Simulation summary

Compound, Functional, d(Au)_min at the bottom of the step [Å], Bader partial charge at the base of the step [e], Absolute value of the Hirshfeld magnetic moment at the step's foot [μ_B]
a single Ni adatom at a close-packed step of Au(100), r2SCAN+rVV10, 2.51, 0.44, 1.06